Simulation summary

Formula & Symmetry & Method & Result \\
\hline
ZnAu2I4 & I-42m, no. 121 & r2SCAN+rVV10 & Au 5d orbital occupancy per atom 9.8; barycentre of the filled part of the Au 5d band referenced to the valence band edge E_v -2.91 eV; Zn 3d orbital occupancy per atom 10; barycentre of the filled part of the Zn 3d band referenced to the valence band edge E_v -7.23 eV; I 5p orbital occupancy per atom 5.4; barycentre of the filled part of the I 5p band referenced to the valence band edge E_v -3.01 eV \\
YAB (YAl3(BO3)4) & R32, no. 155 & r²SCAN & Y 4d orbital occupancy per atom 1.1; barycentre of the filled part of the Y 4d band referenced to the valence band edge E_v -3.10 eV; Al 3p orbital occupancy per atom 0.7; barycentre of the filled part of the Al 3p band referenced to the valence band edge E_v -4.48 eV; B 2p orbital occupancy per atom 1.0; barycentre of the filled part of the B 2p band referenced to the valence band edge E_v -4.73 eV \\
TlCuPaS3 & Cmcm, no. 63 & r²SCAN & Pa 5f orbital occupancy per atom 1.9; barycentre of the filled part of the Pa 5f band referenced to the valence band edge E_v -1.25 eV; S 3p orbital occupancy per atom 4.6; barycentre of the filled part of the S 3p band referenced to the valence band edge E_v -4.00 eV \\
La2Zn4Al3Sn & P-4m2, no. 115 & r²SCAN & La 5d orbital occupancy per atom 2.5; lanthanum 5d band centre (filled states only, Fermi level at zero) -2.24 eV; La 4f orbital occupancy per atom 0.2; lanthanum 4f band centre (filled states only, Fermi level at zero) -1.54 eV; Zn 3d orbital occupancy per atom 9.9; zinc 3d band centre (filled states only, Fermi level at zero) -7.72 eV \\
CuPd2Te6 & P-31m & r2SCAN+rVV10 & Te 5p orbital occupancy per atom 4.1; tellurium 5p band centre (filled states only, Fermi level at zero) -3.41 eV \\
Tm2O2S & P-3m1, no. 164 & r²SCAN & Tm 5d orbital occupancy per atom 1.4; barycentre of the filled part of the Tm 5d band referenced to the valence band edge E_v -3.23 eV; O 2p orbital occupancy per atom 4.9; barycentre of the filled part of the O 2p band referenced to the valence band edge E_v -2.92 eV; S 3p orbital occupancy per atom 4.8; barycentre of the filled part of the S 3p band referenced to the valence band edge E_v -1.68 eV \\
K2La4Cu4S9 & C2/m, no. 12 & r²SCAN & K 3p orbital occupancy per atom 6.0; barycentre of the filled part of the K 3p band referenced to the valence band edge E_v -13.69 eV; La 5d orbital occupancy per atom 1.8; La 4f orbital occupancy per atom 0.2; barycentre of the filled part of the La 4f band referenced to the valence band edge E_v -1.78 eV; Cu 3d orbital occupancy per atom 9.7 \\
K2Cu2PaS4 & C2/m, no. 12 & r²SCAN & K 3p orbital occupancy per atom 6.0; barycentre of the filled part of the K 3p band referenced to the valence band edge E_v -15.60 eV; Cu 3d orbital occupancy per atom 9.7; barycentre of the filled part of the Cu 3d band referenced to the valence band edge E_v -3.37 eV; Pa 6d orbital occupancy per atom 2.7; Pa 5f orbital occupancy per atom 1.7 \\
PaCoAu & Cmcm, no. 63 & r²SCAN & Pa 6d orbital occupancy per atom 3.4; protactinium 6d band centre (filled states only, Fermi level at zero) -2.90 eV; Pa 5f orbital occupancy per atom 1.6; protactinium 5f band centre (filled states only, Fermi level at zero) -1.59 eV; Co 3d orbital occupancy per atom 7.8; cobalt 3d band centre (filled states only, Fermi level at zero) -2.11 eV \\
LaNiPt2 & R-3m, no. 166 & r²SCAN & Pt 5d orbital occupancy per atom 8.9; platinum 5d band centre (filled states only, Fermi level at zero) -3.68 eV \\
CuCrHfSe4 & Imma, no. 74 & r²SCAN & Cu 3d orbital occupancy per atom 9.7; barycentre of the filled part of the Cu 3d band referenced to the valence band edge E_v -1.99 eV; Cr 3d orbital occupancy per atom 4.7; barycentre of the filled part of the Cr 3d band referenced to the valence band edge E_v -2.60 eV; Hf 5d orbital occupancy per atom 2.6; Se 4p orbital occupancy per atom 4.7 \\
Hf3TiCr8 & P3m1, no. 156 & r²SCAN & Hf 5d orbital occupancy per atom 3.1; hafnium 5d band centre (filled states only, Fermi level at zero) -1.77 eV; Ti 3d orbital occupancy per atom 2.8; titanium 3d band centre (filled states only, Fermi level at zero) -1.32 eV; Cr 3d orbital occupancy per atom 5.2; chromium 3d band centre (filled states only, Fermi level at zero) -1.68 eV \\
CaZn2F6 & P-31m, no. 162 & r²SCAN & Zn 3d orbital occupancy per atom 10; barycentre of the filled part of the Zn 3d band referenced to the valence band edge E_v -2.66 eV; F 2p orbital occupancy per atom 5.8; barycentre of the filled part of the F 2p band referenced to the valence band edge E_v -2.42 eV \\
YCo2Rh2B4 & P42mc & r²SCAN & Y 4d orbital occupancy per atom 2.0; yttrium 4d band centre (filled states only, Fermi level at zero) -3.56 eV; Co 3d orbital occupancy per atom 7.8; cobalt 3d band centre (filled states only, Fermi level at zero) -2.38 eV; Rh 4d orbital occupancy per atom 8.1; rhodium 4d band centre (filled states only, Fermi level at zero) -3.93 eV \\
C14H13NO6Zn & P-1, no. 2 & r2SCAN+rVV10 & C 2p orbital occupancy per atom 2.7; barycentre of the filled part of the C 2p band referenced to the valence band edge E_v -4.52 eV; O 2p orbital occupancy per atom 4.9; barycentre of the filled part of the O 2p band referenced to the valence band edge E_v -3.18 eV \\
V12ZnGe3 & Pmmm, no. 47 & r²SCAN & V 3d orbital occupancy per atom 4.0; vanadium 3d band centre (filled states only, Fermi level at zero) -1.55 eV; Zn 3d orbital occupancy per atom 9.9; zinc 3d band centre (filled states only, Fermi level at zero) -7.27 eV; Ge 4s orbital occupancy per atom 1.3; germanium 4s band centre (filled states only, Fermi level at zero) -9.68 eV \\